r2SCAN meta-GGA gives ZrFe4Al8 (I4/mmm) an enthalpy of formation of -0.38 eV/atom. r²SCAN+rVV10 gives BaSn3S4 (P21/m) an enthalpy of formation of -0.97 eV/atom. r2SCAN meta-GGA predicts that monoclinic LaV$_{3}$O$_{9}$ (P2$_{1}$/m) has an enthalpy of formation of -2.85 eV/atom. vdW-DF3-opt2 predicts that monoclinic PdSO$_{3}$ (P2$_{1}$/m) has an enthalpy of formation of -0.93 eV/atom. r2SCAN meta-GGA predicts that orthorhombic Rh$_{5}$AgZn$_{6}$ (Immm) has an enthalpy of formation of -0.41 eV/atom. r2SCAN meta-GGA gives Zr2RhAu3 (P4mm) an enthalpy of formation of -0.71 eV/atom. r2SCAN meta-GGA gives HfFeAl (Cmcm) an enthalpy of formation of -0.38 eV/atom. r²SCAN+rVV10 gives monoclinic BiMo$_{2}$O$_{7}$(O$_{3}$) (P2$_{1}$/m) an enthalpy of formation of -1.48 eV/atom.